Computed values

| Compound | Space group | System | experimental value | Functional | Remark | Result |
|---|---|---|---|---|---|---|
| Ge/In0.1875Al0.1875Ga0.625As0.75P0.25 interface (substrate: GaAs(110)) | - | - | - | HSE06+SOC | - | valence-band offset (Ge minus In0.1875Al0.1875Ga0.625As0.75P0.25) 0.727 eV; theoretical E_g(Ge) 0.711 eV; theoretical E_g(In0.1875Al0.1875Ga0.625As0.75P0.25) 1.60 eV |
| amorphous SiO2/HfO2 stack with a layer of polonium oxide | - | - | - | DFT-r2SCAN | a learned potential made the glass | thickness added by the inserted layer 3.13 Å |
| ZnC4O4·2H2O | C2/c, No. 15 | - | - | r2SCAN+rVV10 | - | theoretical energy gap 4.0 eV |
| MoTe2/PbBi2Te4 vdW heterojunction | - | - | - | r2SCAN+rVV10 | unreliable, as it has next to no gap | binding energy E_b 15.3 meV Å⁻²; interlayer separation 3.82 Å; potential step due to the interface dipole -0.0913 eV |
| interface between CoPt and amorphous Al2O3 | - | - | - | r2SCAN with HSE06 band edges | a learned potential made the glass; doubtful | p-type SBH 3.37 eV |
| rhombohedral YOF (0001) covered by rhombohedral KLaS2 (10-11), fit 3 | - | - | - | r2SCAN+rVV10 | - | work of separation W_sep 0.308 J m-2; d_min (film–substrate) 2.56 Å; interface dipole potential step ΔV -0.454 eV |
| rhombohedral MnTiO3 (0001) grown on rhombohedral TlBiTe2 (0001) | - | - | - | r2SCAN+rVV10 with HSE06 band edges | - | valence-band offset (MnTiO3 minus TlBiTe2) -1.34 eV; conduction-band offset (MnTiO3 minus TlBiTe2) 1.82 eV |
| rhombohedral Ti2O3 (0001)/zinc-blende ZnTe (111)B interface | - | - | - | r2SCAN+rVV10 with HSE06 band edges | this method failed a lab check: a barrier's change between two metals on one substrate | n-type SBH 0.579 eV; p-type SBH 1.45 eV |
| tetragonal MoO2 (100) covered by hexagonal Tm (10-10), fit 3 | - | - | - | r2SCAN+rVV10 | - | work of separation W_sep 3.90 J m-2; d_min (film–substrate) 2.10 Å; ΔΦ (Tm relative to MoO2) -2.70 eV |
| CrB-type VB | Cmcm | - | density = 5.62 g/cm³ (X-ray density) | r2SCAN+rVV10 | - | volumetric mass density 5.74 g/cm3; signed distance to the hull of all other phases (positive above) -56 meV atom⁻¹; atomization energy per atom 6.52 eV atom⁻¹; density of states at the Fermi energy 0.28 per eV per atom |
| cubic TiN (100)/cubic YNiBi (100) interface | - | - | - | r2SCAN+rVV10 with HSE06 band edges | this method failed a lab check: a barrier's change between two metals on one substrate | n-type SBH 0.153 eV; p-type SBH 0.0661 eV |
| Rh(111) on Zr-ended SrZrO3(101) (orthorhombic perovskite structure) | - | - | - | r2SCAN+rVV10 with HSE06 band edges | - | n-type SBH 2.45 eV |
| ZnS0.25Se0.4375Te0.3125/MgTe0.125S0.875 interface (substrate: ZnSe(001)) | - | - | - | HSE06+SOC | - | conduction-band offset (MgTe0.125S0.875 minus ZnS0.25Se0.4375Te0.3125) 0.427 eV; valence-band offset (ZnS0.25Se0.4375Te0.3125 minus MgTe0.125S0.875) 1.10 eV; theoretical E_g(ZnS0.25Se0.4375Te0.3125) 1.87 eV; theoretical E_g(MgTe0.125S0.875) 3.40 eV |
| GaSe on WSTe | - | - | - | r2SCAN+rVV10 | - | binding energy E_b 15.1 meV Å⁻²; interlayer separation 3.77 Å; potential step due to the interface dipole 0.0646 eV |
| Rh (100)/ML ZrSe3 junction | - | - | - | r2SCAN+rVV10 with HSE06 band edges | the sheet didn't stay whole; this method failed a lab check: a barrier's change between two contacts, against spectra | n-type SBH 0.256 eV; p-type SBH 0.968 eV |
| hexagonal MoC (10-10) covered by bcc Na (110) | - | - | - | r2SCAN+rVV10 | - | work of separation W_sep 1.68 J m-2; d_min (film–substrate) 2.60 Å; ΔΦ (Na relative to MoC) -2.41 eV |
| Pm-3m MgPd(100) on Pbcn Rh2S3(100) | - | - | - | r2SCAN+rVV10 with HSE06 band edges | this method failed a lab check: a barrier's change between two metals on one substrate | n-type SBH 0.484 eV; p-type SBH 0.661 eV |
| β-Ga1.25Al0.75O3/β-AlGa0.75In0.25O3 interface (substrate: β-Ga1.25Al0.75O3(001)) | - | - | - | a dielectric-dependent hybrid+SOC | - | conduction-band offset (β-AlGa0.75In0.25O3 minus β-Ga1.25Al0.75O3) -0.171 eV; theoretical E_g(β-Ga1.25Al0.75O3) 5.94 eV; theoretical E_g(β-AlGa0.75In0.25O3) 5.82 eV |
| I4/mmm Bi2O2Se(101) on Fd-3m Si(100), fit 4 | - | - | - | r2SCAN+rVV10 | - | work of separation W_sep 1.37 J m-2; d_min (film–substrate) 1.63 Å; interface dipole potential step ΔV -1.10 eV |
| tetragonal ZnP2 (001) grown on cubic Si (100), fit 3 | - | - | - | r2SCAN+rVV10 with HSE06 band edges | - | valence-band offset (ZnP2 minus Si) -0.676 eV; conduction-band offset (ZnP2 minus Si) 0.333 eV |
| tetragonal WO3 (001) covered by CsCl-type TmTl (100) | - | - | - | r2SCAN+rVV10 | this method failed a lab check: work of separation | work of separation W_sep 4.41 J m-2 |
| P63/mmc C(0001) on I-42d CaGeN2(110) | - | - | - | r2SCAN+rVV10 | this method failed a lab check: work of separation | work of separation W_sep 0.351 J m-2 |
| BaMg5Tl2 | Immm | (110) surface | - | DFT-r2SCAN | - | work function 2.9 eV |
| GaP/Al0.9375Ga0.0625As0.1875P0.8125 interface (substrate: GaP(001)) | - | - | - | HSE06+SOC | - | conduction-band offset (Al0.9375Ga0.0625As0.1875P0.8125 minus GaP) -0.576 eV; valence-band offset (GaP minus Al0.9375Ga0.0625As0.1875P0.8125) 0.385 eV; theoretical E_g(GaP) 2.22 eV; theoretical E_g(Al0.9375Ga0.0625As0.1875P0.8125) 2.03 eV |
| M'-GdTaO4 (010) covered by face-centered cubic Ag (111) | - | - | - | r2SCAN+rVV10 | - | d_min (film–substrate) 2.44 Å; interface dipole potential step ΔV 0.436 eV |
| hexagonal K3Sb (0001) covered by hexagonal C (0001) | - | - | - | r2SCAN+rVV10 | - | d_min (film–substrate) 2.95 Å; interface dipole potential step ΔV 1.69 eV |
| cubic GaAs (110) covered by defect chalcopyrite ZnAl2Te4 (100) | - | - | - | r2SCAN+rVV10 | - | work of separation W_sep 0.217 J m-2; d_min (film–substrate) 2.57 Å; interface dipole potential step ΔV 0.0137 eV |
| rhombohedral YOF (0001) covered by orthorhombic Ti3B4 (001) | - | - | - | r2SCAN+rVV10 | this method failed a lab check: work of separation | work of separation W_sep 0.939 J m-2 |
| Ir(111) on CdF2(110) (fluorite structure) | - | - | - | r2SCAN+rVV10 with HSE06 band edges | - | n-type SBH 1.28 eV |
| LaMg6Ga2 | P4/mmm, No. 123 | - | - | DFT-r2SCAN | - | shear modulus μ 34 GPa; elastic modulus (E) 84 GPa |
| orthorhombic MgGeN2 (010) covered by α-W (110) | - | - | - | r2SCAN+rVV10 | this method failed a lab check: work of separation | work of separation W_sep 2.82 J m-2 |
| MgS0.4375Se0.4375Te0.125/Hg0.5625Zn0.4375S0.8125Te0.1875 interface (substrate: InP(001)) | - | - | - | HSE06+SOC | - | conduction-band offset (Hg0.5625Zn0.4375S0.8125Te0.1875 minus MgS0.4375Se0.4375Te0.125) -1.59 eV; valence-band offset (MgS0.4375Se0.4375Te0.125 minus Hg0.5625Zn0.4375S0.8125Te0.1875) -0.659 eV; theoretical E_g(MgS0.4375Se0.4375Te0.125) 3.21 eV; theoretical E_g(Hg0.5625Zn0.4375S0.8125Te0.1875) 0.953 eV |